Q: What does rev-vdW-DF2//r2SCAN+rVV10 give for H2O on a-Al2O3 with 7.2 F per nm² (coverage 0.90 per nm², intact) (remark: not checked against measurements; one small patch, and a learned potential made the glass; the surface is metastable, as it has a lower form; a bond of the surface opens)?
A: The adsorption energy (negative if bound) is -1.27 eV.

Task: estimate the r2SCAN result for an O atom (bonded to 1 In and 2 Ga; 3.49 Å from the defect) at interstitial H (charge -1; as a hydroxyl; nearest metals In at 2.6 Å, Zn at 2.6 Å, Ga at 2.7 Å, In at 2.7 Å and In at 2.7 Å) in InGaZnO4 in the amorphous state (remark: such values missed their lab check; a learned potential made the glass; metals trap two of the electrons, and in HSE06 such forms are almost never as stable as charge +1).
Answer: NQCC C_Q for ¹⁷O -4.00 MHz and quadrupolar asymmetry parameter η_Q 0.63

Q: What does PBEsol give for polar o-HfO2 with 12.5% of the cations replaced by Sc and 3.12% of the O sites left vacant as compensation ((111) film at +2% biaxial strain, one quasi-random Hf28Sc4O62 cell, single domain, axis 1 the long one and 3 along the polarization as counted from fluorite) (remark: not checked against measurements)?
A: The second-order elastic constant C44 is 67 GPa, the second-order elastic constant C55 is 64 GPa and the second-order elastic constant C66 is 98 GPa.

Q: What does HSE06 on r2SCAN geometries give for an O atom (bonded to 4 In; 3.55 Å from the defect) at interstitial H (charge +1; as a hydroxyl; nearest metals In at 2.6 Å, In at 2.7 Å, In at 2.8 Å, Ga at 2.9 Å and In at 3.5 Å) in a-In-Ga-O (cation ratio In:Ga = 3:1) (remark: such values missed their lab check; a learned potential made the glass)?
A: The NQCC C_Q for ¹⁷O is 2.20 MHz.

Task: estimate the PBE0-D3(BJ) result for gaseous Ti(MeCp)(OEt)3.
Answer: dipole moment μ 0.66 D, energy of the highest occupied molecular orbital -6.70 eV, theoretical H-L gap 6.06 eV, vibrational zero-point energy 848.8 kJ/mol, S° at T = 298 K 616 J/(mol K) and harmonic wavenumber of the strongest infrared band 1179 cm^-1

Task: estimate the r2SCAN on r2SCAN+rVV10 geometries result for a surface Ru atom (bonded to 9 Ru, and to C of the adsorbate; 1.1 Å below the adsorbate-free surface's top heavy atom) beside intact adsorbed CO on Ru(0001) with one hcp-bound O atom per four top-layer Ru atoms (2×2 periodicity) (coverage 0.99 per nm²).
Answer: initial-state Bader charge of Ru (no core hole) 0.09 e and Bader charge of Ru with the core hole (hole charge included) -0.22 e

Task: estimate the r2SCAN result for the Si_Al defect in cubic ruthenium monoaluminide (space group Pm-3m, cubic).
Answer: relaxation volume in a 216-site supercell -2.4 Å³, nearest defect atom–Ru distance 2.53 Å and QTAIM charge of the Si defect atom 0.58 e

Q: What does r2SCAN+rVV10 give for polar orthorhombic (Pca21) HfO2 with Mg on 3.12% of the cation sites and compensating vacancies on 1.56% of the O sites ((001) film at +1% biaxial strain, one quasi-random Hf31MgO63 cell, uniform polarization reversal with the polar and spacer layers swapping roles)?
A: The mean anion shift relative to the cation sublattice is 0.533 Å and the effective anion charge averaged over the switching path is -1.91 e.